According to DFT (r2SCAN), a carbon-on-boron substitution in LaMn2BSi2 (P4/mmm) (sublattice concentration 1/4) (remark: doubtful: the cells may be in different spin or electronic states, so their differences needn't come from the stated change) has a lattice constant a of 3.980 Å, a lattice constant c of 5.484 Å, a mean distance from the doped site to its 4 nearest neighbours of 1.927 Å and a change in volume per atom of -0.990 %.

According to DFT (r2SCAN), TiRu3P2 (Pmc2_1) has a density of states within about 0.4 eV of the Fermi level of 0.388 states/eV per atom.